Hf0.5Zr0.5O2/SiO2 on a (001)-oriented silicon substrate, Si atom (bonded to 3 O at 1.66 to 1.69 Å and 1 Zr at 3.09 Å; 1.4 Å from the defect's centre; 0.2 Å into the amorphous SiO2 from the SiO2/Hf0.5Zr0.5O2 interface nearest the channel's lower face) at an O vacancy (charge 0; 0.9 Å into the amorphous Hf0.5Zr0.5O2 from the SiO2/Hf0.5Zr0.5O2 interface nearest the channel's lower face) in a stack
functional: HSE06
remark: one small model of the interface
intrinsic-atomic-orbital (IAO) charge of Si (ground state): 1.07 e

nitrided SiO2 on the (0001) and (000-1) faces of 4H-SiC, Si atom (bonded to 4 C at 1.86 to 1.95 Å; 2.5 Å from the defect's centre; 0.7 Å into the 4H-SiC from the interface at the Si face (0001) of 4H-SiC) at interstitial H (charge 0; spin moment 1 μB; 1.1 Å into the amorphous SiO2 from the interface at the Si face (0001) of 4H-SiC) in a stack
functional: HSE06
remark: one small model of the interface
intrinsic-atomic-orbital (IAO) charge of Si (ground state): 1.02 e

nitrided SiO2 on Si(001), Si atom (bonded to 2 N at 1.73 to 1.75 Å and 2 Si at 2.34 to 2.36 Å; bonded to the added N; 1.2 Å into the Si from the interface) at a regular Si-Si bond with added NH (charge 0; 0.8 Å into the Si from the interface) in a stack
functional: HSE06
remark: one small model of the interface
intrinsic-atomic-orbital (IAO) charge of Si (ground state): 0.83 e